[PBEsol] Al5GeP4 (I-4m2): B_0 = 79 GPa
[r2SCAN] magnesium hafnium nitride (Mg4Hf3N7) (R3): B_0 = 192 GPa
[r2SCAN+rVV10] copper nickel vanadium oxide (CuNiVO4) (Cmcm): B_0 = 156 GPa
[r2SCAN+U] lanthanum silver copper oxide (La15AgCu16O48) (I4/mmm): B_0 = 173 GPa
[r2SCAN+U] magnesium hafnium titanium oxide (Mg2HfTiO6) (Ibca): B_0 = 171 GPa
[r2SCAN] tantalum copper silicide (TaCu2Si2) (P-3m1): B_0 = 151 GPa
[LDA] Ti2BC (Cmcm): B_0 = 242 GPa
[r2SCAN] Sr8Ca8Y7Ru8O45(BO3) (P1): B_0 = 136 GPa